When a neutral platinum-site vacancy (site 3 of 3) in Pt₃SSe₇Sn [P3m1] (48-atom simulation cell, with respect to the elemental phases) is calculated with r2SCAN+D3(BJ), the energy of formation is 3.65 eV.
When the (101̄0) surface of BP₂Ru₃Sc₃ [P6̄2m] (thickness t = 16.9 Å) is calculated with r2SCAN, the E_vac − E_F is 3.63 eV.
We ran r2SCAN on a cadmium substitutional on lithium in CuLi₂O₂ [C2/m] (site fraction 1/12) and found that its a is 6.475 Å, its unit-cell parameter b is 2.865 Å, its lattice constant c is 5.315 Å, its average distance from the dopant site to its 4 nearest neighbors is 2.194 Å and its volumetric strain based on volume per atom is 5.187 %.
We ran r2SCAN on the (11-20) surface of CaZnOS [P63mc] (7.5 Å film) and found that its IP is 5.39 eV.
When a neutral lanthanum-site vacancy in BiLaPt [P6₃mc] (supercell of 54 atoms) is calculated with r2SCAN, the mean radial shift ⟨Δr⟩ of the defect's first neighbours (negative if inward) is -0.075 Å and the displacement d_max of the most displaced host atom is 0.399 Å.
We ran r2SCAN+D3(BJ) on the (010) surface of Pd₅Se [C2/m] (thickness t = 10.8 Å) and found that its calculated bandgap is 0.00 eV.
We ran r2SCAN+D3(BJ) on F₆FrRu [R3̄m] (remark: doubtful) and found that its electron band mass is 5.41 m_e.
We ran r2SCAN on CuLaNiY [F4̄3m] and found that its a is 7.015 Å, its ρ_calc is 6.736 g/cc, its average distance from each atom to its closest neighbor is 3.038 Å and its minimum interatomic distance is 3.038 Å.
When an aluminum substitutional on cadmium (next to 1 Se and 3 Te) in Cd₃SeTe₃Zn [Pmm2] (site fraction 1/12) is calculated with r2SCAN, the a is 4.466 Å, the unit-cell parameter b is 8.976 Å, the lattice constant c is 6.342 Å, the average distance from the dopant site to its 4 nearest neighbors is 2.611 Å and the volumetric strain based on volume per atom is -0.220 %.
We ran r2SCAN on the (110) surface of Ta5Cu [C2/m] (6.4 Å film) and found that its average distance from each atom to its closest neighbor is 2.696 Å, its film thickness measured between the outermost atomic centers is 4.803 Å and its minimum interatomic distance is 2.659 Å.
When CuHf₂LaN₄ [Cmcm] is calculated with HSE06, the VRH shear modulus G is 122.7 GPa, the E_VRH is 306.4 GPa, the VRH Poisson's ratio is 0.249, the polycrystalline longitudinal sound velocity is 6.026 km/s, the isotropic aggregate V_S is 3.484 km/s and the θ_D from the mean sound velocity is 494.2 K.
We ran PBEsol on zinc-blende AlP [F-43m] and found that its a is 5.471 Å, its ρ_calc is 2.351 g/cc, its average distance from each atom to its closest neighbor is 2.369 Å and its mean P–neighbor distance (4 nearest neighbors) is 2.369 Å. Experimentally, AlP (F-43m) has a = 5.467 Å (300 K) and a density of 2.4 g/cm³ (cubic, 300 K).
When BiCu₄Ge₂Hf₄Sb₃Si₂ [Fmm2] is calculated with PET-OMat-S (machine-learned potential), the bulk modulus is 98 GPa.
When the (100) surface of LaCoN3 [P-1] (4.0 Å film) is calculated with HSE06, the calculated bandgap is 1.71 eV.
When As₈Co₃FeRh₄ [Cm] is calculated with r2SCAN, the mean density of states in a window of roughly ±0.4 eV centred on E_F is 0.476 states/eV per atom and the formation energy referenced to the Pmn21 phases of CoRhAs₂ and FeRhAs₂ is -2.406 meV/atom.
We ran r2SCAN on Co substituting for Mg in EuMg2H6 [P4/mmm] (1 in 8) and found that its net spin magnetic moment per cell is 29 μ_B and its largest single-site spin moment (m_max) is 6.701 μ_B.
We ran PBEsol+D3 on the (11-20) surface of InAu2Sb [R-3m] (8.3 Å film) and found that its E_vac − E_F is 4.42 eV.
When a neutral sulfur-site vacancy (site 3 of 8) in Mo₂S₈SnW [P3m1] (36-atom simulation cell, with respect to the elemental phases) is calculated with PET-MAD-S 1.6 (machine-learned potential) (remark: doubtful: it includes the strain energy of another functional's geometry), the energy of formation is -0.58 eV.
When a neutral gold-site vacancy (9-fold site) in Au₄Mg₆Sr [P6̄m2] (33-atom simulation cell, with respect to the elemental phases) is calculated with r2SCAN, the energy of formation is 2.23 eV.
When an antimony substitutional on tellurium in HgK₂Te₂ [Ibam] (site fraction 1/12) is calculated with PBEsol (remark: doubtful), the calculated largest energy gap near the Fermi level is 0.730 eV.
We ran PBEsol on the (010) surface of Fe₂Pd₅Pt₂ [C2/m] (thickness t = 3.8 Å) and found that its average distance from each atom to its closest neighbor is 2.539 Å, its film thickness measured between the outermost atomic centers is 2.118 Å and its minimum interatomic distance is 2.507 Å.
We ran LDA on the (010) surface of CrGa₂Sb₂ [Ibam] (thickness t = 17.5 Å) and found that its E_vac − E_F is 4.53 eV.
When Rb substituting for Ba in BaSb2P [C2/m] (1 in 8) is calculated with WC (remark: doubtful: it includes the strain energy of another functional's geometry), the energy of substitution is 1.74 eV.
When the (110) surface of Co₄In₅Ni [P4/mmm] (thickness t = 8.7 Å) is calculated with HSE06 (remark: doubtful), the E_vac − E_F is 4.13 eV.
When a neutral bismuth-site vacancy (site 2 of 4) in Bi₄Sb₂Se₃Te₆ [P3m1] (supercell of 45 atoms) is calculated with LDA (remark: doubtful: the moment doesn't fit the electron count, so bands are partly filled on this k-mesh), the net spin magnetic moment per cell is 0.778 μ_B and the largest single-site spin moment (m_max) is 0.196 μ_B.
When the (100) surface of Nb₆RhW [I4/mmm] (thickness t = 4.6 Å) is calculated with rev-vdW-DF2 (remark: doubtful: it includes the strain energy of another functional's geometry), the E_surf is 2.61 J m⁻².
When AlGaO₃ [P2₁/m] is calculated with PBEsol, the cell volume per atom is 10.7 Å^3/atom.
We ran r2SCAN on the (010) surface of AgAu₄Cu₃Sn₄ [C2/m] (thickness t = 6.5 Å) and found that its average distance from each atom to its closest neighbor is 2.732 Å, its film thickness measured between the outermost atomic centers is 4.063 Å and its minimum interatomic distance is 2.646 Å.
When the (001) surface of CuO₄W [P2₁/c] (thickness t = 5.3 Å) is calculated with HSE06 (remark: not the ground state), the calculated bandgap is 3.37 eV. When bulk CuO4W (P-1) is measured, the band gap is 2.25 eV.
We ran r2SCAN+D3(BJ) on S₂Te [C2] (remark: doubtful: the cell and its end members may not have kept one structure) and found that its mixing energy relative to S and Te in the P3221 structure is 25.87 meV/atom.
When the (112̄0) surface of HfPo [P6₃/mmc] (thickness t = 3.7 Å) is calculated with WC, the mean density of states in a window of roughly ±0.4 eV centred on E_F is 1.472 states/eV per atom.
When a neutral bromine-site vacancy in a sheet of Br₆CdMn₂ (36-atom simulation cell, with respect to the elemental phases) is calculated with HSE06 (remark: doubtful: it includes the strain energy of another functional's geometry), the energy of formation is 3.99 eV.